{"compound": "N2 on S's site in free-standing monolayer 2H-WS2", "method": "HSE06", "remark": "the same atoms are lower as another defect; a lower bound, as the guest's own compounds aren't counted; not checked against measurements", "ΔE_f, neutral charge state, W-rich, N supplied by N2 gas [eV]": 2.50, "ΔE_f, neutral charge state, S-rich, N supplied by N2 gas [eV]": 3.87}
{"compound": "an adatom of C on free-standing monolayer 2H-WSe2", "method": "HSE06", "remark": "the same atoms are lower as another defect; not checked against measurements", "formation energy when neutral (from graphite) [eV]": 6.17}
{"compound": "vacancy V_Mo in free-standing ML 2H-MoS2 (4% tensile biaxial strain)", "method": "rev-vdW-DF2", "remark": "not checked against measurements", "formation energy of the neutral defect relative to bulk bcc Mo [eV]": 6.44, "E_form of the neutral defect, Mo-rich [eV]": 6.44, "E_form of the neutral defect, S-rich [eV]": 3.90}
{"compound": "free-standing 2H-phase MoTe2 monolayer with one Te atom replaced by CH", "method": "HSE06", "remark": "not checked against measurements", "formation energy when neutral (from graphite, H2 gas and solid Te) [eV]": 2.09}
{"compound": "an adatom of Al on free-standing monolayer 1T-SnSe2", "method": "rev-vdW-DF2", "remark": "depends on the cell's size; not checked against measurements", "formation enthalpy of the neutral defect with respect to fcc Al [eV]": -0.96}
{"compound": "free-standing hexagonal BN monolayer with one B atom replaced by Zn", "method": "rev-vdW-DF2", "remark": "depends on the cell's size; a lower bound, as the guest's own compounds aren't counted; not checked against measurements", "formation energy E_f of the neutral defect in the B-rich limit, relative to hcp Zn [eV]": 6.59, "formation energy E_f of the neutral defect in the N-rich limit, relative to hcp Zn [eV]": 4.04}
{"compound": "Rh_Pt in free-standing monolayer 1T-PtSe2", "method": "r2SCAN+rVV10", "remark": "a lower bound, as the guest's own compounds aren't counted; not checked against measurements", "formation energy in charge state 0, Pt-rich conditions, with Rh in equilibrium with fcc Rh [eV]": 0.60, "formation energy in charge state 0, Se-rich conditions, with Rh in equilibrium with fcc Rh [eV]": -0.46}
{"compound": "Ni_Se defect in a free-standing 2H-MoSe2 monolayer", "method": "HSE06", "remark": "a hybrid suits the metal reservoir poorly; not checked against measurements", "formation energy when neutral (from fcc Ni and solid Se) [eV]": 3.09}